Computed values

antipolar orthorhombic (Pbca) HfO2 with Sc on 3.12% of the cation sites and V on 3.12% of the cation sites, stress-free, one quasi-random Hf30ScVO64 cell by HSE06 on r2SCAN+rVV10 geometries (remark: not checked against measurements) => offset of the highest occupied level from that of the polar Pca2_1 phase, aligned at the anions -0.16 eV, conduction band minimum relative to that of the polar Pca21 phase (aligned at the anions) -0.10 eV
(Y, F)-codoped Hf0.5Zr0.5O2 in the antipolar Pbca structure (3.12% cation and 1.56% anion substitution, respectively), no applied stress, one SQS realization with cell contents Zr16Hf15YO63F by HSE06 on r2SCAN+rVV10 geometries (remark: not checked against measurements) => offset of the highest occupied level from that of the polar Pca2_1 phase, aligned at the anions -0.12 eV, conduction band minimum relative to that of the polar Pca21 phase (aligned at the anions) -0.16 eV
Ho-doped, O-deficient tetragonal ZrO2 (P42/nmc) with Ho on 18.8% of cation sites and compensating vacancies on 4.69% of O sites, no applied stress, one SQS realization with cell contents Zr26Ho6O61 by HSE06 on r2SCAN+rVV10 geometries (remark: not checked against measurements; the polar phase is strongly distorted; a more distorted form of the stress-free polar phase is lower; nearer to cubic than to tetragonal; 4f levels left out) => offset of the highest occupied level from that of the polar Pca2_1 phase, aligned at the anions 0.04 eV, conduction band minimum relative to that of the polar Pca21 phase (aligned at the anions) 0.43 eV